Computed values

| Compound | Symmetry | Theory | Result |
|---|---|---|---|
| ClO3Ra2Y | P4/nmm | r2SCAN meta-GGA | mean Bader basin volume (Ra) 28.6 Å³; mean Bader basin volume (Y) 12.7 Å³; mean Bader basin volume (O) 16.6 Å³; mean Bader basin volume (Cl) 31.6 Å³ |
| C14H13BClF2N3O | P-1 | r²SCAN+rVV10 | mean Bader basin volume (F) 15.8 Å³ |
| O6RhScSr3 | R-3c | r2SCAN meta-GGA | mean Bader basin volume (Sr) 16.0 Å³; mean Bader basin volume (Sc) 9.0 Å³; mean Bader basin volume (Rh) 11.4 Å³; mean Bader basin volume (O) 13.5 Å³ |
| Co2CuGa3 | P4/mmm | r2SCAN meta-GGA | mean Bader basin volume (Co) 12.0 Å³; mean Bader basin volume (Cu) 12.6 Å³; mean Bader basin volume (Ga) 12.1 Å³ |
| C6H10Cl2Cu2N2O2 | C2/c | r²SCAN+rVV10 | mean Bader basin volume (N) 10.3 Å³; mean Bader basin volume (H) 6.0 Å³; mean Bader basin volume (Cu) 13.8 Å³; mean Bader basin volume (C) 9.6 Å³; mean Bader basin volume (O) 19.7 Å³; mean Bader basin volume (Cl) 31.2 Å³ |
| Hf2Co2Ni | Immm | r2SCAN meta-GGA | mean Bader basin volume (Hf) 14.0 Å³; mean Bader basin volume (Co) 15.3 Å³; mean Bader basin volume (Ni) 14.9 Å³ |
| AgCuCr2O4 | P-6m2 | r²SCAN+U | mean Bader basin volume (Ag) 17.7 Å³; mean Bader basin volume (Cu) 14.2 Å³; mean Bader basin volume (Cr) 7.7 Å³; mean Bader basin volume (O) 11.1 Å³ |
| Br4Fr2NpO2 | P21/c | r²SCAN+U | mean Bader basin volume (Fr) 44.3 Å³; mean Bader basin volume (Np) 16.7 Å³; mean Bader basin volume (O) 18.3 Å³; mean Bader basin volume (Br) 42.7 Å³ |
| AgBr4La | C2/m | r²SCAN+rVV10 | mean Bader basin volume (Ag) 20.7 Å³; mean Bader basin volume (La) 21.5 Å³; mean Bader basin volume (Br) 37.4 Å³ |
| AlCrPd6 | Cmmm | r2SCAN meta-GGA | mean Bader basin volume (Cr) 10.6 Å³; mean Bader basin volume (Pd) 16.7 Å³; mean Bader basin volume (Al) 6.6 Å³ |
| ordered Mg0.5Zn1.5Rh | P21/m | r2SCAN meta-GGA | mean Bader basin volume (Mg) 5.3 Å³; mean Bader basin volume (Rh) 19.8 Å³; mean Bader basin volume (Zn) 13.2 Å³ |
| FeLiO14P4V | P1 | r²SCAN+U | mean Bader basin volume (Li) 3.5 Å³; mean Bader basin volume (Fe) 7.5 Å³; mean Bader basin volume (V) 6.8 Å³; mean Bader basin volume (P) 2.8 Å³; mean Bader basin volume (O) 15.8 Å³ |
| Nb13Ru3 | Amm2 | r2SCAN meta-GGA | mean Bader basin volume (Nb) 16.5 Å³; mean Bader basin volume (Ru) 19.8 Å³ |
| NaOsO4 | I41/a | r2SCAN meta-GGA | mean Bader basin volume (Na) 8.5 Å³; mean Bader basin volume (Os) 11.6 Å³; mean Bader basin volume (O) 15.4 Å³ |
| AuBa2F2Te2 | P-4m2 | r²SCAN+rVV10 | mean Bader basin volume (Ba) 25.1 Å³; mean Bader basin volume (Au) 25.8 Å³; mean Bader basin volume (Te) 38.7 Å³; mean Bader basin volume (F) 14.8 Å³ |
| CuPtRuSi | F-43m | r2SCAN meta-GGA | mean Bader basin volume (Ru) 14.9 Å³; mean Bader basin volume (Pt) 17.3 Å³; mean Bader basin volume (Cu) 9.4 Å³; mean Bader basin volume (Si) 9.7 Å³ |